First-principles data

DFT (PBE) gives hexagonal TiSiC₂ in P6₃mc, #186 (+0.8% biaxial strain in the (11-20) plane) (remark: doubtful) a static relative permittivity of 20. DFT (PBEsol) predicts that LiCuI2 in Pmn21 has a static relative permittivity of 6. DFT (PBEsol) predicts that orthorhombic ordered Sn₀.₅Si₀.₅O₂ in Cmmm, #65 (+0.8% uniaxial strain along [100]) has a static relative permittivity of 13. DFT (PBEsol) predicts that wurtzite MgO has a static relative permittivity of 6. Measurements on MgO (phase not stated) find a static permittivity of 9.65 (298 K, at 100 Hz).